{"compound": "C₃GdNa₃O₉", "space_group": "Ama2", "system": "at 300 K", "method": "DFT-r2SCAN", "phonon thermal conductivity in the a direction inside one 100 nm grain [W/(m K)]": 1.2, "lattice thermal conductivity κL of an individual 100 nm crystallite along the b axis [W/(m K)]": 1.1, "c-axis κph within one 100 nm crystallite [W/(m K)]": 1.0}
{"compound": "GaPt₂SbTi₂", "space_group": "I4̄2d", "method": "HSE06 + SOC", "undoped Seebeck coefficient at 600 K [μV/K]": -78, "undoped Seebeck coefficient at 900 K [μV/K]": -84}
{"compound": "Ag3CuCl8", "space_group": "C2/m", "method": "r2SCAN+rVV10 shifted to the HSE06 gap", "optical constant n at 589 nm": 0.93}
{"compound": "GeNa₂O₄Zn", "space_group": "Pc", "method": "DFT-r2SCAN", "√⟨u²⟩ per Cartesian component for Na at 298 K [Å]": 0.119, "√⟨u²⟩ per Cartesian component for Zn at 298 K [Å]": 0.091, "√⟨u²⟩ per Cartesian component for Ge at 298 K [Å]": 0.079, "√⟨u²⟩ per Cartesian component for O at 298 K [Å]": 0.103}
{"compound": "CuFS₂", "space_group": "C222₁", "method": "r2SCAN+rVV10", "root-mean-square displacement of fluorine atoms along a at 298 K [Å]": 0.110, "RMS atomic displacement (F, b axis, 298 K) [Å]": 0.132, "root-mean-square displacement of fluorine along the c axis at 298 K [Å]": 0.121}
{"compound": "Ba₃O₆W", "space_group": "P1̄", "system": "p-type conduction", "method": "HSE06 + SOC", "peak thermoelectric power factor per relaxation time at 600 K [×10¹⁰ W/(m K² s)]": 12, "peak thermoelectric power factor per relaxation time at 900 K [×10¹⁰ W/(m K² s)]": 13}
{"compound": "AuPtZn₂", "space_group": "Pmmm", "system": "Mössbauer signal from 197Au nuclei", "method": "DFT-r2SCAN", "Au Mössbauer ΔEQ [mm/s]": -1.68, "Au-site Vzz [×10²¹ V/m²]": -14.2, "ηQ(Au)": 0.84}
{"compound": "LiSr₈", "space_group": "I4/mmm", "method": "DFT-r2SCAN", "Sr 4d PDOS at EF (states/eV/Sr atom)": 0.69}
{"compound": "GeIn₃Sr₄", "space_group": "Pmm2", "method": "DFT-r2SCAN", "Ge-site Vzz [×10²¹ V/m²]": -7.12, "modulus of the germanium nuclear quadrupole coupling e²Qq/h [MHz]": 33.8, "highest NQR transition frequency for Ge [MHz]": 5.18}
{"compound": "Cu2HgSiSeS3", "space_group": "Cm", "method": "DFT-r2SCAN", "root-mean-square displacement of silicon atoms along a at 298 K [Å]": 0.086, "RMS atomic displacement (Si, b axis, 298 K) [Å]": 0.087, "root-mean-square displacement of silicon along the c axis at 298 K [Å]": 0.086, "root-mean-square displacement of selenium atoms along a at 298 K [Å]": 0.094, "RMS atomic displacement (Se, b axis, 298 K) [Å]": 0.103, "root-mean-square displacement of selenium along the c axis at 298 K [Å]": 0.106}
{"compound": "CdC₄N₂H₄Cl₂", "space_group": "C2/m", "system": "p-type conduction", "method": "HSE06 + SOC", "peak thermoelectric power factor per relaxation time at 300 K [×10¹⁰ W/(m K² s)]": 17, "peak thermoelectric power factor per relaxation time at 600 K [×10¹⁰ W/(m K² s)]": 35, "peak thermoelectric power factor per relaxation time at 900 K [×10¹⁰ W/(m K² s)]": 45}
{"compound": "Li3Zn2SbO6", "space_group": "C2/m", "system": "W on Sb's site", "method": "r2SCAN with HSE06 band edges", "donor level (+/0) above Ev [eV]": 3.64, "donor level (+/0) below Ec [eV]": 0.91, "acceptor level (0/−) below Ec [eV]": 0.24}
{"compound": "IrMg₆Zn₁₂", "space_group": "R3̄", "method": "DFT-r2SCAN", "Ir-site Vzz [×10²¹ V/m²]": -9.03, "ηQ(Ir)": 0.00}
{"compound": "H₂Hf₂Os", "space_group": "I4/mmm", "method": "DFT-r2SCAN", "Hf-site Vzz [×10²¹ V/m²]": 1.51, "modulus of the hafnium nuclear quadrupole coupling e²Qq/h [MHz]": 123, "highest NQR transition frequency for Hf [MHz]": 26.3, "Os-site Vzz [×10²¹ V/m²]": -10.3, "ηQ(Os)": 0.00}
{"compound": "As₂O₄Pb", "space_group": "P2₁/c", "method": "DFT-r2SCAN", "hole polaron effective mass [m_0]": 4.1}
{"compound": "CrNiIr6", "space_group": "P4/mmm", "method": "r2SCAN + SOC", "magneto-crystalline anisotropy energy density K_MCA [MJ/m³]": -2.88, "magnetic anisotropy energy (MAE) [meV per magnetic atom]": -0.98}
{"compound": "film of hexagonal AlN (101̄0) on tetragonal CuAlS₂ (101)", "method": "r2SCAN+rVV10 with HSE06 band edges", "valence-band edge of the film above that of the substrate [eV]": -1.63, "conduction-band edge of the film above that of the substrate [eV]": 0.88}
{"compound": "NiPS", "space_group": "Pmn2₁", "method": "r2SCAN + SOC", "nickel orbital moment m_orb for S ∥ c [μB]": 0.030, "orbital moment per Ni atom (M ∥ a) [μB]": 0.029}
{"compound": "CoCr₄FeS₈", "space_group": "F4̄3m", "method": "DFT-r2SCAN", "local magnetic moment on Co [μB]": -2.30, "local magnetic moment on Fe [μB]": -3.25, "local magnetic moment on Cr [μB]": 2.69}
{"compound": "Co₉Ta₂W", "space_group": "P4/mmm", "method": "r2SCAN + SOC", "magneto-crystalline anisotropy energy density K_MCA [MJ/m³]": -0.037, "magnetic anisotropy energy (MAE) [meV per magnetic atom]": -0.0036}
{"compound": "Ag2As2O7", "space_group": "Fd-3m", "method": "DFT-r2SCAN", "√⟨u²⟩ per Cartesian component for Ag at 0 K [Å]": 0.036, "√⟨u²⟩ per Cartesian component for As at 0 K [Å]": 0.031, "√⟨u²⟩ per Cartesian component for O at 0 K [Å]": 0.055}
{"compound": "Au₂LiMg₄Pd", "space_group": "R3̄m", "system": "Mössbauer signal from 197Au nuclei", "method": "DFT-r2SCAN", "Au Mössbauer ΔEQ [mm/s]": -0.13, "Au-site Vzz [×10²¹ V/m²]": -1.26, "ηQ(Au)": 0.00}
{"compound": "sulvanite-type Cu₃Te₄V", "method": "HSE06 + SOC", "σ/τ at zero doping and T = 600 K [×10¹⁸ per Ω m s]": 0.00067, "σ/τ at zero doping and T = 900 K [×10¹⁸ per Ω m s]": 0.032}
{"compound": "PbS", "space_group": "Pnma", "method": "HSE06 + SOC", "undoped Seebeck coefficient at 600 K [μV/K]": -59}
{"compound": "Y3Al3Cr2O12", "space_group": "Ia-3d", "system": "at 300 K", "method": "r2SCAN+U", "median mean free path of heat-carrying phonons [nm]": 150, "median heat-carrier speed [km s⁻¹]": 4.3, "κ-weighted median phonon relaxation time [ps]": 27}
{"compound": "ClCu₂H₃O₃", "space_group": "P2₁/m", "system": "at 300 K", "method": "r2SCAN+rVV10", "phonon thermal conductivity in the a direction inside one 100 nm grain [W/(m K)]": 1.4, "lattice thermal conductivity κL of an individual 100 nm crystallite along the b axis [W/(m K)]": 6.5, "c-axis κph within one 100 nm crystallite [W/(m K)]": 3.3}
{"compound": "HgSe₃Zn₂", "space_group": "Cc", "method": "r2SCAN+rVV10", "root-mean-square displacement of selenium atoms along a at 298 K [Å]": 0.112, "RMS atomic displacement (Se, b axis, 298 K) [Å]": 0.111, "root-mean-square displacement of selenium along the c axis at 298 K [Å]": 0.114}
{"compound": "Ba₅O₆Sr", "space_group": "C2/m", "system": "strontium self-interstitial (Srᵢ), in the growth that favours it most", "method": "r2SCAN with HSE06 band edges", "remark": "further charges may be stable", "formation energy (EF = Eg/2) [eV]": 1.05}
{"compound": "SnS2 on Bi2Te2Se", "method": "r2SCAN+rVV10 with HSE06 band edges", "conduction-band edge of the top layer above that of the bottom layer [eV]": 0.261}
{"compound": "Y3Au2Ga9", "space_group": "Immm", "system": "197Au Mössbauer spectrum", "method": "DFT-r2SCAN", "Au Mössbauer ΔEQ [mm/s]": -0.36, "Au-site Vzz [×10²¹ V/m²]": -3.36, "ηQ(Au)": 0.33}
{"compound": "C₁₆H₁₅ClN₄O₂", "space_group": "P1̄", "method": "r2SCAN+rVV10 shifted to the HSE06 gap", "Abbe no.": 3.6}
{"compound": "La₄SbSn", "space_group": "C2/c", "method": "DFT-r2SCAN", "ηQ(Sn)": 0.14, "ηQ(Sb)": 0.13}